Calculated properties

Y2SbTe (R-3m, no. 166) was studied in PBEsol, where its DOS within ~0.2 eV of EF equals 0.403 states/eV per atom and its Fermi-surface average of vF equals 6.635 10⁵ m/s.

Within r2SCAN, Ti2B (titanium boride) (C2/m, no. 12) is found to have a V/N of 13.0 Å^3/atom.